Calculated properties

## PbZrO₃ in Pbam, substitutional Mn impurity at the Zr site
DFT-r2SCAN results
unpaired-spin count for q = +3: 2
unpaired-spin count for q = 0: 3
unpaired-spin count for q = -1: 4
unpaired-spin count for q = -2: 5
local magnetic moment on the Mn atom in charge state +3, within its PAW sphere: 2.31 μ_B
local magnetic moment on the Mn atom in charge state 0, within its PAW sphere: 2.83 μ_B

## B-Nb₂O₅, substitutional B impurity at the O site, 8f Wyckoff site, 2 Nb neighbours, mean distance 1.94 Å
DFT-r2SCAN results
remark: a lower state may be missing
unpaired-spin count for q = +5: 0.0
unpaired-spin count for q = +4: 1
local magnetic moment on the B atom in charge state +4, within its PAW sphere: 0.00 μ_B

## ordered Ga₀.₈₇₅Al₀.₁₂₅As in F-43m, substitutional Sr impurity at the Ga site, ordered alloy, 24g, As×4 at 2.46 Å on average
DFT-r2SCAN results
unpaired-spin count for q = 0: 1
unpaired-spin count for q = -1: 0.0
local magnetic moment on the Sr atom in charge state 0, within its PAW sphere: 0.04 μ_B

## ordered Hf₀.₅Zr₀.₅O₂ in Cmmm, Li in an interstitial position
DFT-r2SCAN results
remark: the spin is unsure; a lower state may be missing
unpaired-spin count for q = +1: 0.0
unpaired-spin count for q = 0: 1

## trigonal LiNbO₃, Pt in an interstitial position
DFT-r2SCAN results
remark: the spin is unsure; a lower state may be missing
unpaired-spin count for q = -2: 0.0

## ordered Ga₀.₇₅Al₀.₂₅P in P-43m, Pt in an interstitial position, alloy with an ordered atomic arrangement
DFT-r2SCAN results
remark: the spin is unsure; a lower state may be missing
unpaired-spin count for q = +2: 0.0
unpaired-spin count for q = +1: 1
unpaired-spin count for q = 0: 0.0
local magnetic moment on the Pt atom in charge state +1, within its PAW sphere: 0.19 μ_B

## GaP, substitutional Bi impurity at the Ga site
DFT-r2SCAN results
unpaired-spin count for q = +2: 0.0
unpaired-spin count for q = +1: 1
unpaired-spin count for q = 0: 0.0
local magnetic moment on the Bi atom in charge state +1, within its PAW sphere: 0.01 μ_B

## ordered Ga₀.₅Al₀.₅Sb in P-4m2, substitutional Ru impurity at the Ga site, alloy with an ordered atomic arrangement
r2SCAN+rVV10 results
remark: the spin is unsure
unpaired-spin count for q = +1: 0.0
unpaired-spin count for q = 0: 1
local magnetic moment on the Ru atom in charge state 0, within its PAW sphere: 0.58 μ_B

## BiSbTe₃ in P2/m, substitutional Ga impurity at the Bi site, alloy with an ordered atomic arrangement
r2SCAN+rVV10 results
remark: a lower state may be missing
unpaired-spin count for q = -1: 1
unpaired-spin count for q = -2: 0.0
local magnetic moment on the Ga atom in charge state -1, within its PAW sphere: 0.18 μ_B

## ZrSiO₄ in I4₁/amd, Ta in an interstitial position
DFT-r2SCAN results
remark: the spin is unsure; a lower state may be missing
unpaired-spin count for q = -3: 0.0

## ZnTe, substitutional B impurity at the Te site
r2SCAN+rVV10 results
remark: the spin is unsure
unpaired-spin count for q = +1: 2
unpaired-spin count for q = 0: 1
local magnetic moment on the B atom in charge state +1, within its PAW sphere: 0.38 μ_B
local magnetic moment on the B atom in charge state 0, within its PAW sphere: 0.22 μ_B

## luzonite Ga₀.₇₅Al₀.₂₅As in P-43m, substitutional Pb impurity at the Al site, alloy with an ordered atomic arrangement
DFT-r2SCAN results
unpaired-spin count for q = +1: 0.0
unpaired-spin count for q = 0: 1
local magnetic moment on the Pb atom in charge state 0, within its PAW sphere: 0.10 μ_B